Formula; Space group; Case; Theory; Surface energy per unit area [J m⁻²]
LiTi2SiO2(10-12); P6_3/mmc; -; r²SCAN; 1.30
Ag4Zn3(103); I4/mmm; -; r²SCAN; 1.03
TiNbIr2B5; P-3m1; (0001) surface; r²SCAN; 2.36
chalcopyrite AgAlSe2(110); I-42d; -; r²SCAN; 0.42
Zr3FeAl5; P-3m1; (0001) surface; r²SCAN; 1.75
Hg3Te2Se; Imm2; (130) surface; r2SCAN+rVV10; 0.23
ZnGa11N12(11-20); P31m; -; r²SCAN; 1.80
Cu2Al3(01-11); P-3m1; -; r²SCAN; 1.17
Sc7HfAg4Ga4(211); P-43m; -; r²SCAN; 1.49
C16H17O2N(010); P2_1; -; r2SCAN+D4; 0.11
KBeAlTe3(001); C2/c; -; r2SCAN+rVV10; 0.27
PbHf3Si4O16(100); P-4m2; -; r2SCAN+rVV10; 1.27